{"formula": "CuAgAl2S2Te2", "sg": "C2", "case": "P1 chemical order, 50% hetero-pairs", "xc": "MACE-MPA-0 (machine-learned potential)", "formation energy per atom [eV per atom]": -0.5}
{"formula": "Pu2SOH2", "sg": "P-4m2", "xc": "DFT (PBEsol)", "formation energy per atom [eV per atom]": -1.5}
{"formula": "ZrScC4", "sg": "P6/mmm", "xc": "PET-OMAD-S (machine-learned potential)", "remark": "doubtful: it relaxed to a cell whose proportions differ from the given one's by over 8%", "formation energy per atom [eV per atom]": 0.3}
{"formula": "NbMoSi3C5", "sg": "P3m1", "xc": "DFT (PBEsol)", "formation energy per atom [eV per atom]": 0.0}
{"formula": "In7P4Sb3", "sg": "R3m", "xc": "TPSS", "remark": "doubtful: it includes the strain energy of another functional's geometry", "formation energy per atom [eV per atom]": -0.1}
{"formula": "Ca2LaYMg4Si4", "sg": "C2/m", "xc": "SOGGA11", "remark": "doubtful: it includes the strain energy of another functional's geometry", "formation energy per atom [eV per atom]": -0.4}
{"formula": "NiAl4", "sg": "I4/m", "xc": "HSE06 hybrid DFT", "formation energy per atom [eV per atom]": -0.2}
{"formula": "ZrMn3Pd12", "sg": "P4/mmm", "xc": "DFT (PBEsol)", "formation energy per atom [eV per atom]": -0.4}
{"formula": "Au4Sn", "sg": "I4/m", "xc": "HSE06 hybrid DFT", "formation energy per atom [eV per atom]": 0.0}
{"formula": "LaZnGa", "sg": "Imma", "xc": "r2SCAN meta-GGA", "formation energy per atom [eV per atom]": -0.5}
{"formula": "La3GeN2", "sg": "I4/mmm", "xc": "r2SCAN meta-GGA", "formation energy per atom [eV per atom]": -1.2}
{"formula": "HfSnS2Se2", "sg": "P-3m1", "xc": "rev-vdW-DF2", "formation energy per atom [eV per atom]": -0.9}